First-principles data

Ca2NI [P63/mmc] was studied in r2SCAN+D3(BJ)-ATM (remark: without LO-TO splitting), where its highest zone-center phonon equals 476 cm-1. cesium yttrium lutetium sulfide (Cs2YLuS4) [P-3m1, no. 164] was studied in r²SCAN (remark: without LO-TO splitting), where its highest zone-center phonon equals 305 cm-1. Within CHGNet 0.3.0 (machine-learned potential), Mo4W5 intermetallic [P-3m1, no. 164] (under +1.5% shear between [1-100] and [0001]) (remark: without LO-TO splitting) is found to have a highest zone-center phonon of 158 cm-1. Y2Ni2In [Immm] was studied in PBEsol (remark: without LO-TO splitting), where its highest zone-center phonon equals 212 cm-1. lithium ruthenium fluoride (LiRuF6) [R-3, no. 148] was studied in HSE06 (remark: without LO-TO splitting), where its highest zone-center phonon equals 690 cm-1. sodium silver aluminum sulfide (NaAgAl2S4) [I-4, no. 82] ((001)-plane biaxial strain: +2%, cell clamped out of plane) was studied in HSE06 (remark: without LO-TO splitting), where its highest zone-center phonon equals 427 cm-1. Within SevenNet-l3i5 (machine-learned potential), WMo2 intermetallic [Fd-3m, no. 227] (same cell size and shape as WCr2) (remark: without LO-TO splitting) is found to have a highest zone-center phonon of 563 cm-1. Within r²SCAN, scandium indium aluminum nitride (Sc2InAlN4) [Pm, no. 6] (-1% strain applied along the [010] axis) (remark: without LO-TO splitting) is found to have a highest zone-center phonon of 681 cm-1. Within PET-OMat-S+D3(BJ) (machine-learned potential), AgCuIn2Te4 [I-4] (at 4 GPa) (remark: without LO-TO splitting) is found to have a highest zone-center phonon of 202 cm-1. Within PBEsol, RbNa2CuO2 [I4/mmm] (remark: without LO-TO splitting) is found to have a highest zone-center phonon of 619 cm-1. barium magnesium hafnium selenide (BaMgHfSe4) [P4/nbm, no. 125] was studied in PBEsol (remark: without LO-TO splitting), where its highest zone-center phonon equals 318 cm-1. Al5AsSb4 [R3m, no. 160] (3 GPa) was studied in PBEsol (remark: without LO-TO splitting), where its highest zone-center phonon equals 371 cm-1.